Computed values

[a mean-field microkinetic model on optB88-vdW//rev-vdW-DF2 (worse than guessing on published processes)] thermal ALD Ru on Ru(0001), pulse sequence Ru(C5H5)(CO)2(C2H5) → O3, doses: 10 Pa for 2 s then 100 Pa for 10 s, with 5 s purges (remark: this model missed its lab check; the model has no sink for the precursor's carbon, so any that stays limits growth; no growth of Ru, with solid RuO2 favoured; that may be false, as this functional puts deposition too far uphill): net Ru loading per cycle at T = 100 °C = 0.00 atoms/nm², net Ru loading per cycle at T = 200 °C = 0.00 atoms/nm²